1. cubic Ba2XeO6 (Fm-3m, No. 225): r²SCAN net spin moment 0.00 Bohr magnetons per atom
2. orthorhombic BaYSnP3 (Cmcm, No. 63): r²SCAN high-frequency dielectric constant ε∞ (r2SCAN) 9.37
3. cubic GaAl3As4 (P-43m, No. 215): G0W0@r2SCAN (with r2SCAN's spin-orbit coupling added) smallest direct bandgap in single-shot GW (G₀W₀) with spin–orbit effects 2.27 eV, lowest direct bandgap relative to the fundamental bandgap (one-shot GW with spin-orbit interaction) 0.19 eV
4. orthorhombic Ni6RuPt5 (Pmmm, No. 47), double counting: fixed, kelvin: 600: r2SCAN+DMFT at 600 K with a fixed double counting magnetic-ion contribution to the states at the poorer edge of the DMFT gap (0 if there is no gap or a wide band sets it) 0.00 %
5. Pb2AlTaO6 (Fm-3m): r²SCAN (remark: with spin-orbit coupling) energy relative to the most stable decomposition products 58 meV/atom
6. GeAs2Te4 (R-3m): HSE calculated smallest direct band-gap energy Eg,dir 0.72 eV
7. rhombohedral B2C3N6 (R-3c, No. 167): HSE average volume per atom 21.1 Å3/atom
8. monoclinic Cs3RbTlAl3S8 (Cc, No. 9): HSE calculated band gap Eg 2.74 eV